First-principles data

Crystal, Space group, Case, Method, Relative change in the (110) interplanar spacing [%]
K2NiF4-type Ca2O4Si, "I4/mmm, #139", (110) in-plane biaxial strain of +2%, GGA-PBEsol, -0.879
CaLaAlO4, I4mm, +3% biaxial strain in the (110) plane, GGA-PBE, -1.903